First-principles data

[a mean-field microkinetic model on RPBE//rev-vdW-DF2 (worse than guessing on published processes)] thermal ALD of Mo on Mo(110) from Mo(C6H6)2, then O3, doses: 10 Pa for 2 s then 100 Pa for 10 s, with 5 s purges (remark: this model missed its lab check; the model has no sink for the precursor's carbon, so any that stays limits growth; saturation is unsure, as dense layers rebuild the surface; no growth of Mo, with solid Mo4O11 favoured; that may be false, as this functional puts deposition too far uphill; the lack of growth may be false, as a ligand can't leave in the model): net Mo loading per cycle at T = 100 °C = 0.00 atoms/nm²